Simulation summary

When RbSnS2F (#11) is calculated with GW (G₀W₀@r2SCAN), the computed Eg (direct) is 3.741 eV.
We ran LDA on MnRuNiAl (#216) and found that its total magnetic moment per atom is 0.9 μB/atom.